ordered Zr0.5Ti0.5N (P4mm), neutral V(N) (site 4 of 6), 48-atom cell, chemical potentials of the pure elements
functional: r2SCAN
defect formation enthalpy ΔHf: 3.63 eV

Ni3Cu2Ga (Cmmm), neutral Ni vacancy (next to 6 Cu, 2 Ga and 4 Ni), 36-atom cell, from the pure elements
functional: PBEsol
defect formation enthalpy ΔHf: 1.35 eV